According to r²SCAN, an O atom (bonded to 1 Ga and 2 Zn; 3.23 Å from the defect) at an O vacancy holding one H (charge +1; as H on metal; the missing O was bonded to 1 In, 1 Ga and 1 Zn; nearest metals Ga at 1.9 Å, Zn at 2.3 Å, In at 2.6 Å, Zn at 3.0 Å and In at 3.5 Å) in non-crystalline In–Ga–Zn oxide with [In]:[Ga]:[Zn] = 4:2:3 (remark: not checked against measurements; a learned potential made the glass; without the cell's charged background, about 0.2 eV higher per unit of positive charge; with the core hole its sign may differ) has an initial-state contribution to the O 1s binding energy shift from the average over O atoms in the defect-free film of -0.74 eV and an O 1s binding energy shift in the initial-state approximation, relative to the same atom without the defect of 0.20 eV. According to r²SCAN, an O atom (bonded to 2 In and 1 Ga; to 2 In and 2 Ga without the defect; 2.81 Å from the defect) at an O vacancy (charge +2; the missing O was bonded to 1 In, 1 Ga and 1 Zn; nearest metals In at 2.4 Å, Zn at 2.5 Å, Ga at 3.0 Å, Ga at 3.4 Å and Zn at 3.8 Å) in low-density amorphous InGaZnO4 (4.75 g/cm³) (remark: not checked against measurements; a learned potential made the glass; includes a lasting rearrangement of the glass; without the cell's charged background, about 0.2 eV higher per unit of positive charge; with the core hole its sign may differ) has an initial-state contribution to the O 1s binding energy shift from the average over O atoms in the defect-free film of -0.07 eV and an O 1s binding energy shift in the initial-state approximation, relative to the same atom without the defect of -0.42 eV. At the r²SCAN level, an O atom (bonded to 1 In and 2 Ga; 3.12 Å from the defect) at an O vacancy (charge 0; the missing O was bonded to 1 In and 2 Ga; nearest metals In at 1.5 Å, Ga at 1.8 Å, Ga at 2.5 Å, Ga at 3.4 Å and Ga at 3.7 Å) in amorphous InGaO_x (In/Ga = 1/5) (remark: not checked against measurements; a learned potential made the glass; with the core hole its sign may differ) shows an initial-state contribution to the O 1s binding energy shift from the average over O atoms in the defect-free film of 0.72 eV and an O 1s binding energy shift in the initial-state approximation, relative to the same atom without the defect of 0.37 eV. According to r²SCAN, an O atom (bonded to 1 Ga and 2 Zn; to 2 Ga and 1 Zn without the defect; 3.68 Å from the defect) at interstitial H (charge +1; as a hydroxyl; nearest metals Ga at 2.4 Å, Zn at 2.4 Å, Zn at 2.6 Å, Ga at 3.2 Å and Zn at 3.4 Å) in non-crystalline In–Ga–Zn oxide with [In]:[Ga]:[Zn] = 1:3:6 (remark: not checked against measurements; a learned potential made the glass; without the cell's charged background, about 0.2 eV higher per unit of positive charge; with the core hole its sign may differ) has an initial-state contribution to the O 1s binding energy shift from the average over O atoms in the defect-free film of 0.03 eV and an O 1s binding energy shift in the initial-state approximation, relative to the same atom without the defect of 0.30 eV. According to r²SCAN, an O atom (bonded to 1 In and 2 Zn; 3.91 Å from the defect) at interstitial H (charge -1; as a hydroxyl; nearest metals Zn at 2.3 Å, In at 2.6 Å, Ga at 2.7 Å, In at 2.8 Å and Ga at 2.8 Å) in non-crystalline In–Ga–Zn oxide with [In]:[Ga]:[Zn] = 1:1:4 (remark: not checked against measurements; a learned potential made the glass; it may ionize in a larger cell; metals trap two of the electrons, and in HSE06 such forms are almost never as stable as charge +1; without the cell's charged background, about 0.2 eV higher per unit of positive charge; with the core hole its sign may differ) has an initial-state contribution to the O 1s binding energy shift from the average over O atoms in the defect-free film of -0.42 eV and an O 1s binding energy shift in the initial-state approximation, relative to the same atom without the defect of -0.27 eV. According to r²SCAN, an O atom (neighbours Ga at 1.85 Å (which has 5 O), Ga at 1.88 Å (4 O), Ga at 1.90 Å (4 O); 2.42 Å from the defect) at an O vacancy holding one H (charge -1; as H on metal; the missing O was bonded to 4 Ga; nearest metals Ga at 1.9 Å, Ga at 2.1 Å, Ga at 2.2 Å, Ga at 2.3 Å and Ga at 3.2 Å) in amorphous Ga2O3 (remark: not checked against measurements; a learned potential made the glass; metals trap two of the electrons, and in HSE06 such forms are almost never as stable as charge +1; without the cell's charged background, about 0.2 eV higher per unit of positive charge; with the core hole its sign may differ) has an initial-state contribution to the O 1s binding energy shift from the average over O atoms in the defect-free film of 0.47 eV and an O 1s binding energy shift in the initial-state approximation, relative to the same atom without the defect of 0.67 eV. According to r²SCAN, an O atom (bonded to 1 Ga and 2 Zn; 3.76 Å from the defect) at an O vacancy (charge 0; the missing O was bonded to 1 Ga and 2 Zn; nearest metals Ga at 1.4 Å, Zn at 1.6 Å, Zn at 2.2 Å, Ga at 3.1 Å and Ga at 3.5 Å) in amorphous GaZnO_x (Ga/Zn = 1/1) (remark: not checked against measurements; a learned potential made the glass; with the core hole its sign may differ) has an initial-state contribution to the O 1s binding energy shift from the average over O atoms in the defect-free film of -0.43 eV and an O 1s binding energy shift in the initial-state approximation, relative to the same atom without the defect of -0.10 eV. According to r²SCAN, an O atom (bonded to 2 In and 1 Ga; 3.48 Å from the defect) at an O vacancy (charge 0; the missing O was bonded to 2 In and 2 Zn; nearest metals Zn at 1.7 Å, In at 2.0 Å, Zn at 2.3 Å, In at 2.5 Å and In at 3.2 Å) in non-crystalline In–Ga–Zn oxide with [In]:[Ga]:[Zn] = 3:1:2 (remark: not checked against measurements; a learned potential made the glass; it may ionize in a larger cell; with the core hole its sign may differ) has an initial-state contribution to the O 1s binding energy shift from the average over O atoms in the defect-free film of -0.32 eV and an O 1s binding energy shift in the initial-state approximation, relative to the same atom without the defect of -0.05 eV. At the r²SCAN level, an O atom (bonded to 3 Ga; to 2 Ga without the defect; 2.45 Å from the defect) at an O vacancy holding one H (charge +1; as H on metal; the missing O was bonded to 3 Ga; nearest metals Ga at 1.8 Å, Ga at 2.2 Å, Ga at 2.4 Å, Ga at 3.3 Å and Ga at 3.5 Å) in amorphous Ga-Zn oxide (Ga:Zn = 5:1) (remark: not checked against measurements; a learned potential made the glass; without the cell's charged background, about 0.2 eV higher per unit of positive charge; with the core hole its sign may differ) shows an initial-state contribution to the O 1s binding energy shift from the average over O atoms in the defect-free film of -0.01 eV and an O 1s binding energy shift in the initial-state approximation, relative to the same atom without the defect of 0.28 eV. At the r²SCAN level, an O atom (of a hydroxyl; neighbours Ga at 1.88 Å (which has 4 O), Ga at 1.96 Å (6 O); H at 1.002 Å; 1.0 Å from the defect) at interstitial H (charge -1; as a hydroxyl; nearest metals Ga at 2.4 Å, Ga at 2.4 Å, Ga at 2.6 Å, In at 2.9 Å and In at 3.1 Å) in amorphous InGaO_x (In/Ga = 1/1) (remark: not checked against measurements; a learned potential made the glass; it may ionize in a larger cell; metals trap two of the electrons, and in HSE06 such forms are almost never as stable as charge +1; includes a lasting rearrangement of the glass; without the cell's charged background, about 0.2 eV higher per unit of positive charge; with the core hole its sign may differ) shows an initial-state contribution to the O 1s binding energy shift from the average over O atoms in the defect-free film of 0.33 eV and an O 1s binding energy shift in the initial-state approximation, relative to the same atom without the defect of 0.65 eV. At the r²SCAN level, an O atom (bonded to 3 In and 1 Ga; 2.79 Å from the defect) at an O vacancy (charge 0; the missing O was bonded to 4 In; nearest metals In at 1.7 Å, In at 1.9 Å, In at 2.4 Å, In at 2.7 Å and In at 3.5 Å) in non-crystalline In–Ga–Zn oxide with [In]:[Ga]:[Zn] = 4:1:1 (remark: not checked against measurements; a learned potential made the glass; with the core hole its sign may differ) shows an initial-state contribution to the O 1s binding energy shift from the average over O atoms in the defect-free film of 0.62 eV and an O 1s binding energy shift in the initial-state approximation, relative to the same atom without the defect of 0.29 eV. According to r²SCAN, an O atom (bonded to 2 In and 2 Zn; to 3 In and 1 Zn without the defect; 3.31 Å from the defect) at an O vacancy holding one H (charge +1; as H on metal; the missing O was bonded to 4 In and 1 Zn; nearest metals Zn at 1.9 Å, In at 2.4 Å, In at 2.6 Å, In at 2.8 Å and In at 2.8 Å) in amorphous InZnO_x (In/Zn = 5/1) (remark: not checked against measurements; a learned potential made the glass; without the cell's charged background, about 0.2 eV higher per unit of positive charge; with the core hole its sign may differ) has an initial-state contribution to the O 1s binding energy shift from the average over O atoms in the defect-free film of 0.14 eV and an O 1s binding energy shift in the initial-state approximation, relative to the same atom without the defect of 0.20 eV. At the r²SCAN level, an O atom (bonded to 3 In and 1 Zn; 2.80 Å from the defect) at an O vacancy (charge 0; the missing O was bonded to 3 In and 1 Zn; nearest metals In at 1.7 Å, In at 1.8 Å, In at 2.7 Å, Zn at 2.7 Å and In at 3.6 Å) in non-crystalline In–Ga–Zn oxide with [In]:[Ga]:[Zn] = 5:1:3 (remark: not checked against measurements; a learned potential made the glass; with the core hole its sign may differ) shows an initial-state contribution to the O 1s binding energy shift from the average over O atoms in the defect-free film of 0.23 eV and an O 1s binding energy shift in the initial-state approximation, relative to the same atom without the defect of 0.11 eV. According to r²SCAN, an O atom (bonded to 2 Ga and 1 Zn; 3.03 Å from the defect) at interstitial H (charge +1; as a hydroxyl; nearest metals Ga at 2.5 Å, In at 2.6 Å, Zn at 2.7 Å, Ga at 2.9 Å and Ga at 3.3 Å) in non-crystalline In–Ga–Zn oxide with [In]:[Ga]:[Zn] = 1:3:2 (remark: not checked against measurements; a learned potential made the glass; without the cell's charged background, about 0.2 eV higher per unit of positive charge; with the core hole its sign may differ) has an initial-state contribution to the O 1s binding energy shift from the average over O atoms in the defect-free film of 0.07 eV and an O 1s binding energy shift in the initial-state approximation, relative to the same atom without the defect of 0.00 eV. According to r²SCAN, an O atom (bonded to 2 In, 1 Ga and 1 Zn; 3.84 Å from the defect) at interstitial H (charge -1; as a hydroxyl; nearest metals Ga at 2.4 Å, Zn at 2.6 Å, In at 2.7 Å, Ga at 2.8 Å and In at 2.9 Å) in non-crystalline In–Ga–Zn oxide with [In]:[Ga]:[Zn] = 3:2:1 (remark: not checked against measurements; a learned potential made the glass; it may ionize in a larger cell; metals trap two of the electrons, and in HSE06 such forms are almost never as stable as charge +1; without the cell's charged background, about 0.2 eV higher per unit of positive charge; with the core hole its sign may differ) has an initial-state contribution to the O 1s binding energy shift from the average over O atoms in the defect-free film of -0.03 eV and an O 1s binding energy shift in the initial-state approximation, relative to the same atom without the defect of -0.10 eV. According to r²SCAN, an O atom (bonded to 1 In and 2 Zn; 3.97 Å from the defect) at an O vacancy holding one H (charge +1; as H on metal; the missing O was bonded to 3 In and 1 Zn; nearest metals Zn at 2.2 Å, In at 2.2 Å, In at 2.3 Å, In at 2.3 Å and Zn at 3.4 Å) in amorphous InZnO_x (In/Zn = 2/1) (remark: not checked against measurements; a learned potential made the glass; without the cell's charged background, about 0.2 eV higher per unit of positive charge; with the core hole its sign may differ) has an initial-state contribution to the O 1s binding energy shift from the average over O atoms in the defect-free film of -0.87 eV and an O 1s binding energy shift in the initial-state approximation, relative to the same atom without the defect of -0.31 eV. At the r²SCAN level, an O atom (bonded to 2 In and 1 Zn; 3.26 Å from the defect) at an O vacancy (charge 0; the missing O was bonded to 1 In and 3 Zn; nearest metals In at 1.5 Å, Zn at 1.8 Å, Zn at 1.9 Å, Zn at 2.6 Å and Zn at 3.0 Å) in amorphous In-Ga-Zn oxide (In:Ga:Zn = 5:1:6) (remark: not checked against measurements; a learned potential made the glass; with the core hole its sign may differ) shows an initial-state contribution to the O 1s binding energy shift from the average over O atoms in the defect-free film of -0.67 eV and an O 1s binding energy shift in the initial-state approximation, relative to the same atom without the defect of 0.02 eV. At the r²SCAN level, an O atom (bonded to 2 In and 1 Ga; 2.92 Å from the defect) at interstitial H (charge -1; as a hydroxyl; nearest metals In at 2.4 Å, In at 2.5 Å, In at 2.6 Å, Ga at 2.8 Å and In at 3.1 Å) in amorphous InGaO_x (In/Ga = 2/1) (remark: not checked against measurements; a learned potential made the glass; the structure isn't a minimum in HSE06; it may ionize in a larger cell; metals trap two of the electrons, and in HSE06 such forms are almost never as stable as charge +1; without the cell's charged background, about 0.2 eV higher per unit of positive charge; with the core hole its sign may differ) shows an initial-state contribution to the O 1s binding energy shift from the average over O atoms in the defect-free film of -0.59 eV and an O 1s binding energy shift in the initial-state approximation, relative to the same atom without the defect of -0.19 eV. At the r²SCAN level, interstitial H (charge -1) in amorphous In-Zn oxide (In:Zn = 1:2) (remark: not checked against measurements; a learned potential made the glass; without the cell's charged background, about 0.2 eV higher per unit of positive charge; with the core hole its sign may differ; some sites may ionize in a larger cell; some sites aren't minima in HSE06; some sites include a lasting rearrangement of the glass; most sites probably have a lower form) shows an O 1s core-level shift ΔEB in the initial-state approximation, averaged over all O within 4 Å of the defect and referenced to those atoms without the defect (mean value for 8 sites) of -0.11 eV, an initial-state O 1s core-electron binding energy shift (ΔCEBE) from the same atoms in the defect-free host, averaged over O within 4 Å of the defect, minimum of 8 sites sampled of -0.29 eV and a maximum over 8 defect sites of the mean initial-state O 1s core-level binding-energy shift of O atoms within 4 Å of the defect, relative to the same atoms without the defect of 0.02 eV. According to r²SCAN, an O atom (bonded to 3 In and 1 Ga; 3.46 Å from the defect) at interstitial H (charge +1; as a hydroxyl; nearest metals In at 2.6 Å, In at 2.7 Å, In at 2.8 Å, In at 2.9 Å and In at 3.0 Å) in amorphous InGaO_x (In/Ga = 3/1) (remark: not checked against measurements; a learned potential made the glass; includes a lasting rearrangement of the glass; without the cell's charged background, about 0.2 eV higher per unit of positive charge; with the core hole its sign may differ) has an initial-state contribution to the O 1s binding energy shift from the average over O atoms in the defect-free film of 0.11 eV and an O 1s binding energy shift in the initial-state approximation, relative to the same atom without the defect of 0.23 eV. At the r²SCAN level, an O atom (bonded to 3 In; 2.65 Å from the defect) at an O vacancy (charge 0; the missing O was bonded to 3 In; nearest metals In at 1.9 Å, In at 2.4 Å, In at 3.1 Å, In at 3.7 Å and In at 3.8 Å) in a-In2O3 (remark: not checked against measurements; a learned potential made the glass; the structure isn't a minimum in HSE06; it may ionize in a larger cell; includes a lasting rearrangement of the glass; with the core hole its sign may differ) shows an initial-state contribution to the O 1s binding energy shift from the average over O atoms in the defect-free film of -0.19 eV and an O 1s binding energy shift in the initial-state approximation, relative to the same atom without the defect of 0.29 eV. According to r²SCAN, an O atom (bonded to 2 In and 2 Zn; 3.28 Å from the defect) at an O vacancy (charge 0; the missing O was bonded to 1 Ga and 2 Zn; nearest metals Ga at 1.5 Å, Zn at 1.6 Å, Zn at 2.0 Å, Zn at 3.5 Å and Zn at 3.6 Å) in non-crystalline In–Ga–Zn oxide with [In]:[Ga]:[Zn] = 1:1:2 (remark: not checked against measurements; a learned potential made the glass; with the core hole its sign may differ) has an initial-state contribution to the O 1s binding energy shift from the average over O atoms in the defect-free film of -0.42 eV and an O 1s binding energy shift in the initial-state approximation, relative to the same atom without the defect of 0.15 eV. According to r²SCAN, an O atom (bonded to 4 In; 3.79 Å from the defect) at an O vacancy holding one H (charge -1; as H on metal; the missing O was bonded to 3 In and 1 Zn; nearest metals In at 2.0 Å, In at 2.1 Å, Zn at 2.3 Å, In at 2.5 Å and Zn at 3.3 Å) in amorphous In-Ga-Zn oxide (In:Ga:Zn = 2:1:1) (remark: not checked against measurements; a learned potential made the glass; it may ionize in a larger cell; metals trap two of the electrons, and in HSE06 such forms are almost never as stable as charge +1; includes a lasting rearrangement of the glass; without the cell's charged background, about 0.2 eV higher per unit of positive charge; with the core hole its sign may differ) has an initial-state contribution to the O 1s binding energy shift from the average over O atoms in the defect-free film of 0.00 eV and an O 1s binding energy shift in the initial-state approximation, relative to the same atom without the defect of 0.18 eV. According to r²SCAN, an O atom (bonded to 2 In and 2 Zn; 3.88 Å from the defect) at interstitial H (charge +1; as a hydroxyl; nearest metals Zn at 2.3 Å, Zn at 2.4 Å, Zn at 2.5 Å, Zn at 2.6 Å and Zn at 2.7 Å) in amorphous InZnO_x (In/Zn = 1/3) (remark: not checked against measurements; a learned potential made the glass; without the cell's charged background, about 0.2 eV higher per unit of positive charge; with the core hole its sign may differ) has an initial-state contribution to the O 1s binding energy shift from the average over O atoms in the defect-free film of 0.07 eV and an O 1s binding energy shift in the initial-state approximation, relative to the same atom without the defect of 0.16 eV.